Simulation summary

MnO(PO4) (C2/c) | r²SCAN+U | hull distance: 165 meV/atom | calculated density: 3.58 g/cm^3
Ga₂RuV₅ (P4̄m2) | r2SCAN | imaginary dielectric function ε_2 (interband only) at 3 eV: 20 | imaginary dielectric function ε_2 (interband only) at 5 eV: 10
Pb₅Rh₄ (Fmmm) | r2SCAN | formation energy per atom: -0.14 eV atom⁻¹
TiAg₂BaF₈ (P2/m) | r2SCAN | V/N: 15.7 Å^3/atom
Ti₃TeS₈ (R3̄m) | r²SCAN+rVV10 | Bader partial charge averaged over Ti sites: 1.87 e | Bader partial charge averaged over Te sites: 1.39 e | Bader partial charge averaged over S sites: -0.87 e
ScPtSi2 (Cmcm) | r2SCAN | shear modulus: 55.6 GPa | E: 148 GPa | Poisson's ratio ν: 0.33 | calculated density: 7.42 g/cm^3 | bulk modulus of elasticity: 140 GPa | universal anisotropy factor A_U: 0.69
NiZr₄Si₄ (C2/m) | r2SCAN | ε_1 at 633 nm: 4.7 | imaginary permittivity ε″ at 633 nm: 19
Ac6CrSi2S14 (P1) | r²SCAN+rVV10 | number of 3d electrons per chromium atom in filled states: 4.7 | normalized first moment of the occupied Cr 3d projected density of states about the VBM: -1.92 eV | number of 6d electrons per actinium atom in filled states: 1.8 | number of 5f electrons per actinium atom in filled states: 0.4 | normalized first moment of the occupied Ac 5f projected density of states about the VBM: -3.18 eV | number of 3p electrons per silicon atom in filled states: 2.2
Ta2FeRh (P4/mmm) | r2SCAN | ⟨μ_spin(Fe)⟩ within atomic spheres: 1.81 μ_B
PdNiLaSb₂ (P4/nmm) | r2SCAN | imaginary dielectric function ε_2 (interband only) at 3 eV: 11 | imaginary dielectric function ε_2 (interband only) at 5 eV: 9.3
C₂H₇N₃O₃ (Pna2₁) | r²SCAN+rVV10 shifted to the HSE06 gap | refractive index along the a axis at 589 nm: 1.79 | index of refraction for b-polarized light (589 nm): 1.54 | real part of the refractive index for E ∥ c at 589 nm: 2.06
MnCsSeBr₆ (P1) | HSE06 | theoretical VBM–CBM gap: 1.16 eV